First-principles data

With HSE12s, we obtain for the (100) surface of Ir3Co (Imm2) (6.7 Å film) (remark: doubtful: it includes the strain energy of another functional's geometry) a surface formation energy of 2.95 J m-2.